{"compound": "La2Cu15Ag2", "space_group": "R-3m", "method": "r2SCAN", "interband part of Im ε(ω) at a photon energy of 3 eV": 11, "interband part of Im ε(ω) at a photon energy of 5 eV": 5.3}
{"compound": "N1 V1 W1", "space_group": "P4/nmm, No. 129", "method": "r2SCAN", "interband part of Im ε(ω) at a photon energy of 0.5 eV": 80, "interband part of Im ε(ω) at a photon energy of 0.75 eV": 64, "interband part of Im ε(ω) at a photon energy of 1 eV": 39, "interband part of Im ε(ω) at a photon energy of 1.25 eV": 24, "interband part of Im ε(ω) at a photon energy of 1.5 eV": 20, "interband part of Im ε(ω) at a photon energy of 2 eV": 25}
{"compound": "In3 Sn1", "space_group": "Fm-3m, No. 225", "method": "r2SCAN", "interband part of Im ε(ω) at a photon energy of 3 eV": 4.2, "interband part of Im ε(ω) at a photon energy of 5 eV": 0.84}
{"compound": "Cu1 La1 Ni1 Zn1", "space_group": "R3m, No. 160", "method": "r2SCAN", "interband part of Im ε(ω) at a photon energy of 3 eV": 9.7, "interband part of Im ε(ω) at a photon energy of 5 eV": 4.7}
{"compound": "AuIn2Se", "space_group": "Cmc21", "method": "r2SCAN+rVV10", "interband part of Im ε(ω) at a photon energy of 3 eV": 10, "interband part of Im ε(ω) at a photon energy of 5 eV": 6.0}
{"compound": "VW2Cr", "space_group": "P4/mmm", "method": "r2SCAN", "interband part of Im ε(ω) at a photon energy of 3 eV": 24, "interband part of Im ε(ω) at a photon energy of 5 eV": 24}
{"compound": "Mg2 P7 Rh12", "space_group": "P-6, No. 174", "method": "r2SCAN", "interband part of Im ε(ω) at a photon energy of 0.5 eV": 51, "interband part of Im ε(ω) at a photon energy of 0.75 eV": 41, "interband part of Im ε(ω) at a photon energy of 1 eV": 31, "interband part of Im ε(ω) at a photon energy of 1.25 eV": 24, "interband part of Im ε(ω) at a photon energy of 1.5 eV": 23, "interband part of Im ε(ω) at a photon energy of 2 eV": 20}
{"compound": "Ba2PtAuZn6", "space_group": "Fm-3m", "method": "r2SCAN", "interband part of Im ε(ω) at a photon energy of 3 eV": 15, "interband part of Im ε(ω) at a photon energy of 5 eV": 5.5}
{"compound": "Al1 Fe2 Mg1 Rh4", "space_group": "P4/mmm, No. 123", "method": "r2SCAN", "interband part of Im ε(ω) at a photon energy of 0.5 eV": 7.8, "interband part of Im ε(ω) at a photon energy of 0.75 eV": 11, "interband part of Im ε(ω) at a photon energy of 1 eV": 17, "interband part of Im ε(ω) at a photon energy of 1.25 eV": 27, "interband part of Im ε(ω) at a photon energy of 1.5 eV": 36, "interband part of Im ε(ω) at a photon energy of 2 eV": 32}
{"compound": "Hf5Al11", "space_group": "P4mm", "method": "r2SCAN", "interband part of Im ε(ω) at a photon energy of 0.5 eV": 63, "interband part of Im ε(ω) at a photon energy of 0.75 eV": 47, "interband part of Im ε(ω) at a photon energy of 1 eV": 36, "interband part of Im ε(ω) at a photon energy of 1.25 eV": 32, "interband part of Im ε(ω) at a photon energy of 1.5 eV": 30, "interband part of Im ε(ω) at a photon energy of 2 eV": 27}
{"compound": "Al2 Pd3", "space_group": "P63/mmc, No. 194", "method": "r2SCAN", "interband part of Im ε(ω) at a photon energy of 3 eV": 11, "interband part of Im ε(ω) at a photon energy of 5 eV": 4.5}
{"compound": "In3 Se1", "space_group": "Cmmm, No. 65", "method": "r2SCAN+rVV10", "interband part of Im ε(ω) at a photon energy of 0.5 eV": 50, "interband part of Im ε(ω) at a photon energy of 0.75 eV": 31, "interband part of Im ε(ω) at a photon energy of 1 eV": 26, "interband part of Im ε(ω) at a photon energy of 1.25 eV": 26, "interband part of Im ε(ω) at a photon energy of 1.5 eV": 25, "interband part of Im ε(ω) at a photon energy of 2 eV": 16}
{"compound": "Ga2 Mg1 Pd2", "space_group": "P4/mbm, No. 127", "method": "r2SCAN", "interband part of Im ε(ω) at a photon energy of 0.5 eV": 47, "interband part of Im ε(ω) at a photon energy of 0.75 eV": 24, "interband part of Im ε(ω) at a photon energy of 1 eV": 23, "interband part of Im ε(ω) at a photon energy of 1.25 eV": 27, "interband part of Im ε(ω) at a photon energy of 1.5 eV": 29, "interband part of Im ε(ω) at a photon energy of 2 eV": 25}
{"compound": "Ba1 Pt2 Zn3", "space_group": "P6/mmm, No. 191", "method": "r2SCAN", "interband part of Im ε(ω) at a photon energy of 3 eV": 6.6, "interband part of Im ε(ω) at a photon energy of 5 eV": 5.5}
{"compound": "Au1 Sn1 Sr2", "space_group": "P21/m, No. 11", "method": "r2SCAN", "interband part of Im ε(ω) at a photon energy of 0.5 eV": 13, "interband part of Im ε(ω) at a photon energy of 0.75 eV": 12, "interband part of Im ε(ω) at a photon energy of 1 eV": 15, "interband part of Im ε(ω) at a photon energy of 1.25 eV": 14, "interband part of Im ε(ω) at a photon energy of 1.5 eV": 25, "interband part of Im ε(ω) at a photon energy of 2 eV": 13}
{"compound": "Al1 W2", "space_group": "P-3m1, No. 164", "method": "r2SCAN", "interband part of Im ε(ω) at a photon energy of 3 eV": 23, "interband part of Im ε(ω) at a photon energy of 5 eV": 17}
{"compound": "Ir5 Nb4 Zr1", "space_group": "P4/mmm, No. 123", "method": "r2SCAN", "interband part of Im ε(ω) at a photon energy of 0.5 eV": 55, "interband part of Im ε(ω) at a photon energy of 0.75 eV": 27, "interband part of Im ε(ω) at a photon energy of 1 eV": 10, "interband part of Im ε(ω) at a photon energy of 1.25 eV": 6.9, "interband part of Im ε(ω) at a photon energy of 1.5 eV": 7.8, "interband part of Im ε(ω) at a photon energy of 2 eV": 24}
{"compound": "Cu1 Mg8 Zn2", "space_group": "C2/m, No. 12", "method": "r2SCAN", "interband part of Im ε(ω) at a photon energy of 0.5 eV": 99, "interband part of Im ε(ω) at a photon energy of 0.75 eV": 45, "interband part of Im ε(ω) at a photon energy of 1 eV": 42, "interband part of Im ε(ω) at a photon energy of 1.25 eV": 60, "interband part of Im ε(ω) at a photon energy of 1.5 eV": 45, "interband part of Im ε(ω) at a photon energy of 2 eV": 20}
{"compound": "Ta2WMo3", "space_group": "Cmmm", "method": "r2SCAN", "interband part of Im ε(ω) at a photon energy of 0.5 eV": 27, "interband part of Im ε(ω) at a photon energy of 0.75 eV": 30, "interband part of Im ε(ω) at a photon energy of 1 eV": 28, "interband part of Im ε(ω) at a photon energy of 1.25 eV": 32, "interband part of Im ε(ω) at a photon energy of 1.5 eV": 32, "interband part of Im ε(ω) at a photon energy of 2 eV": 19}
{"compound": "Cu1 Eu1 Ga3", "space_group": "I4mm, No. 107", "method": "r2SCAN", "interband part of Im ε(ω) at a photon energy of 0.5 eV": 114, "interband part of Im ε(ω) at a photon energy of 0.75 eV": 60, "interband part of Im ε(ω) at a photon energy of 1 eV": 29, "interband part of Im ε(ω) at a photon energy of 1.25 eV": 23, "interband part of Im ε(ω) at a photon energy of 1.5 eV": 20, "interband part of Im ε(ω) at a photon energy of 2 eV": 22}
{"compound": "CaTa2Ru3", "space_group": "P4/mmm", "method": "r2SCAN", "interband part of Im ε(ω) at a photon energy of 3 eV": 22, "interband part of Im ε(ω) at a photon energy of 5 eV": 13}
{"compound": "CaNb6Sn6", "space_group": "P6/mmm", "method": "r2SCAN", "interband part of Im ε(ω) at a photon energy of 3 eV": 15, "interband part of Im ε(ω) at a photon energy of 5 eV": 12}
{"compound": "Ir3 Rh1 Ti4", "space_group": "I4/mmm, No. 139", "method": "r2SCAN", "interband part of Im ε(ω) at a photon energy of 0.5 eV": 20, "interband part of Im ε(ω) at a photon energy of 0.75 eV": 14, "interband part of Im ε(ω) at a photon energy of 1 eV": 16, "interband part of Im ε(ω) at a photon energy of 1.25 eV": 18, "interband part of Im ε(ω) at a photon energy of 1.5 eV": 22, "interband part of Im ε(ω) at a photon energy of 2 eV": 27}
{"compound": "Au1 N1 Sr4", "space_group": "I41/a, No. 88", "method": "r2SCAN", "interband part of Im ε(ω) at a photon energy of 3 eV": 5.0, "interband part of Im ε(ω) at a photon energy of 5 eV": 3.1}
{"compound": "Ca2 Rh1 Sn8", "space_group": "P4/mmm, No. 123", "method": "r2SCAN", "interband part of Im ε(ω) at a photon energy of 0.5 eV": 121, "interband part of Im ε(ω) at a photon energy of 0.75 eV": 107, "interband part of Im ε(ω) at a photon energy of 1 eV": 86, "interband part of Im ε(ω) at a photon energy of 1.25 eV": 63, "interband part of Im ε(ω) at a photon energy of 1.5 eV": 42, "interband part of Im ε(ω) at a photon energy of 2 eV": 26}
{"compound": "Sc5 Zr3", "space_group": "Cmmm, No. 65", "method": "r2SCAN", "interband part of Im ε(ω) at a photon energy of 3 eV": 11, "interband part of Im ε(ω) at a photon energy of 5 eV": 4.9}
{"compound": "Cu4In3Sn", "space_group": "Pmm2", "method": "r2SCAN", "interband part of Im ε(ω) at a photon energy of 0.5 eV": 149, "interband part of Im ε(ω) at a photon energy of 0.75 eV": 67, "interband part of Im ε(ω) at a photon energy of 1 eV": 32, "interband part of Im ε(ω) at a photon energy of 1.25 eV": 17, "interband part of Im ε(ω) at a photon energy of 1.5 eV": 16, "interband part of Im ε(ω) at a photon energy of 2 eV": 22}
{"compound": "HfMoCo4", "space_group": "F-43m", "method": "r2SCAN", "interband part of Im ε(ω) at a photon energy of 0.5 eV": 66, "interband part of Im ε(ω) at a photon energy of 0.75 eV": 80, "interband part of Im ε(ω) at a photon energy of 1 eV": 86, "interband part of Im ε(ω) at a photon energy of 1.25 eV": 53, "interband part of Im ε(ω) at a photon energy of 1.5 eV": 36, "interband part of Im ε(ω) at a photon energy of 2 eV": 29}
{"compound": "HfAgGa2", "space_group": "P4/mmm", "method": "r2SCAN", "interband part of Im ε(ω) at a photon energy of 0.5 eV": 23, "interband part of Im ε(ω) at a photon energy of 0.75 eV": 22, "interband part of Im ε(ω) at a photon energy of 1 eV": 20, "interband part of Im ε(ω) at a photon energy of 1.25 eV": 21, "interband part of Im ε(ω) at a photon energy of 1.5 eV": 21, "interband part of Im ε(ω) at a photon energy of 2 eV": 25}
{"compound": "La3 Mg2 Zn1", "space_group": "P4/mmm, No. 123", "method": "r2SCAN", "interband part of Im ε(ω) at a photon energy of 3 eV": 8.7, "interband part of Im ε(ω) at a photon energy of 5 eV": 5.1}
{"compound": "Ti3MnCo2", "space_group": "P4/mmm", "method": "r2SCAN", "interband part of Im ε(ω) at a photon energy of 0.5 eV": 26, "interband part of Im ε(ω) at a photon energy of 0.75 eV": 19, "interband part of Im ε(ω) at a photon energy of 1 eV": 16, "interband part of Im ε(ω) at a photon energy of 1.25 eV": 19, "interband part of Im ε(ω) at a photon energy of 1.5 eV": 23, "interband part of Im ε(ω) at a photon energy of 2 eV": 26}
{"compound": "Ba1 Ge2 Mg1 Pd1", "space_group": "I-4m2, No. 119", "method": "r2SCAN", "interband part of Im ε(ω) at a photon energy of 0.5 eV": 36, "interband part of Im ε(ω) at a photon energy of 0.75 eV": 26, "interband part of Im ε(ω) at a photon energy of 1 eV": 15, "interband part of Im ε(ω) at a photon energy of 1.25 eV": 8.7, "interband part of Im ε(ω) at a photon energy of 1.5 eV": 8.1, "interband part of Im ε(ω) at a photon energy of 2 eV": 14}